Calculated properties

| crystal | space group | method | remark | result |
|---|---|---|---|---|
| HfSe2I2(101) | C2/m, monoclinic | r²SCAN | - | γ_surf 0.10 J m⁻² |
| RhCuTe4 | P2/m, monoclinic | r2SCAN+rVV10 | - | net magnetization 0.00 μ_B/atom |
| Be16Zn15CdTe32 | I-4m2, tetragonal | HSEsol | - | volume per atom 25.0 Å³/atom |
| AlLuSi | Cmcm, orthorhombic | r²SCAN | - | elongation of the equilibrium morphology 1.09; degree of flatness of the equilibrium particle shape 1; Wulff area ratio A_{hkl}/A_total for the dominant form 45 %; surface energy weighted by Wulff facet area fractions 1.288 J m⁻²; formation energy of a 5 nm nanoparticle -0.429 eV/atom; sphericity of the Wulff shape 0.93 |
| GeC6P2H18Cl4(001) | P2_1/c, monoclinic | r2SCAN+rVV10 | - | γ_surf 0.13 J m⁻² |
| Cu3GeO4 | Pmn21 | r²SCAN | - | volume per atom 11.5 Å³/atom |
| PtGe2Si21O48 | C2 | r²SCAN | - | formation energy -2.75 eV/atom |
| Ga3Zr(112) | I4/mmm, tetragonal | r²SCAN | - | WF 3.81 eV |
| FeNi8Tl7Na8F48 | P312, trigonal | HSE06 | - | volume per atom 14.1 Å³/atom |
| Cs16IF15 | Fm-3m, cubic | r²SCAN | - | net magnetization 0.00 μ_B/atom |
| SrTeO4 | Pbcn, orthorhombic | r2SCAN+rVV10 | - | electron effective mass 0.55 m_e |
| W3Sc2Si4(101) | Pnma, orthorhombic | r²SCAN | - | γ_surf 2.05 J m⁻² |
| Zr4NaSe8(0001) | R-3m, rhombohedral | r²SCAN | - | N adsorption energy (r2SCAN) 0.31 eV |
| Dy6Pr17LaO36 | P1, triclinic | HSE06 | 4f levels left out | calculated bandgap energy 5.38 eV |
| W2TmRbO8 | P-1, triclinic | HSE06 | 4f levels left out | calculated Eg^dir 5.14 eV |
| TaIn15As16 | I-43m | r2SCAN+rVV10 | - | formation energy -0.30 eV/atom |